First-principles data

When NiRu2 (space group P-3m1) (at the lattice parameters of NiCu2) is calculated with SG4, the calculated electronic band gap is 0.00 eV.
When ordered NiSn1.25Ge0.75 (space group P-43m) is calculated with HISS, the atomic volume is 17.9 Å³/atom.